DFT results

NiCoSi₂ (P2₁, No. 4), -2.4% uniaxial strain along [100] / DFT-PBE / DOS within ~0.2 eV of EF 0.395 states/eV per atom
SiIn (Fm3̄m, No. 225) / DFT (r2SCAN) / DOS within ~0.2 eV of EF 0.477 states/eV per atom / Fermi-surface average of vF 12.52 10⁵ m/s
CaMn2As2 (P-3m1), +2% biaxial strain in the (0001) plane / DFT-PBE (remark: doubtful) / DOS within ~0.2 eV of EF 0.178 states/eV per atom
β-Ti / DFT (r2SCAN) / DOS within ~0.2 eV of EF 2.222 states/eV per atom / Fermi-surface average of vF 3.029 10⁵ m/s
MnNiAlSn (F-43m), on the lattice of MnNiGaSn / PW91 / DOS within ~0.2 eV of EF 0.582 states/eV per atom / Fermi-surface average of vF 3.502 10⁵ m/s / near-EF spin polarization -28.40 % / maximum spin magnetic moment on a single atom 3.709 Bohr magnetons
InAg (P4/mmm, No. 123), +2% biaxial strain in the (110) plane / DFT-PBEsol / DOS within ~0.2 eV of EF 0.334 states/eV per atom / Fermi-surface average of vF 12.35 10⁵ m/s / energy relative to the unstrained structure 3.565 meV atom⁻¹ / half-trace of the in-plane stress tensor (compression negative) 1.564 GPa
Hg₅Sb (R32, No. 155) / DFT-PBEsol / DOS within ~0.2 eV of EF 0.397 states/eV per atom
CoPdSi2 (P21), -1.2% uniaxial strain along [100] / DFT (r2SCAN) / DOS within ~0.2 eV of EF 0.400 states/eV per atom / energy relative to the unstrained structure 0.777 meV atom⁻¹ / uniaxial stress σ (positive in tension) -1.730 GPa
InTi₂C MAX phase, +1.5% biaxial strain in the (11-20) plane / DFT-PBEsol / DOS within ~0.2 eV of EF 0.315 states/eV per atom / energy relative to the unstrained structure 6.050 meV atom⁻¹ / half-trace of the in-plane stress tensor (compression negative) 4.425 GPa
α-NiS, +2% uniaxial strain along [1-100], other dimensions held / DFT-PBEsol / DOS within ~0.2 eV of EF 0.637 states/eV per atom / Fermi-surface average of vF 3.468 10⁵ m/s / energy relative to the unstrained structure 2.880 meV atom⁻¹ / uniaxial stress σ (positive in tension) 3.829 GPa
ReSnS₄ (P3m1, No. 156) / rev-vdW-DF2 / DOS within ~0.2 eV of EF 0.435 states/eV per atom / near-EF spin polarization 71.72 % / maximum spin magnetic moment on a single atom 0.769 Bohr magnetons
Ag₂Mg (Cmcm, No. 63), at 12 GPa / r2SCAN+D4 / DOS within ~0.2 eV of EF 0.270 states/eV per atom